DFT results

Crystal & Case & Functional & Remark & Result \\
\hline
α-cristobalite SiO$_2$(101) with a single-silanol density of 4.9 nm⁻² & band of the O-H stretch of OH bonded to Hf (the 2nd highest in wavenumber of 3 such; one mode per cell) at the reacting site before the step Hf-O-H* + AlMe3 → Hf-O-AlMe2* + CH4 (earlier: HfCl4 binds at O-H and loses Cl as HCl, then H2O replaces the grafted group's Cl with OH, releasing HCl (three times)), cell area 1.6 nm² & rev-vdW-DF2 & such values missed their lab check in r2SCAN+rVV10 & harmonic wavenumber 3728 cm-1 \\
amorphous HfO$_2$ with 6.7 OH groups/nm² & C atom (bonded to 2 H and 2 F) of intact adsorbed CH2F2, coverage = 0.84/nm2 & PBEsol ΔSCF on r²SCAN+rVV10 geometries & not checked against measurements; one small patch, and a learned potential made the glass; less sure, as electrons probably drifted into a level that the hole pulls down & core-level C 1s binding-energy shift (relative to C bonded to 2 H and 2 F in gaseous CH2F2) -1.58 eV \\